Simulation summary

| Formula | Symmetry | Case | Functional | Remark | Initial-state term of ΔE_B(Ga 2p) (defective minus perfect crystal) [eV] |
|---|---|---|---|---|---|
| zinc-blende GaAs | F-43m, cubic | complex formed by Ga on the As site and Zn substituting for Ga, charge -1, atom: Ga with 3 Ga at 2.38 Å and 1 Zn at 3.07 Å, part of the defect | r²SCAN ΔSCF | such values missed their lab check, which had only other elements; one k-point can split like atoms by about 0.3 eV | -0.78 |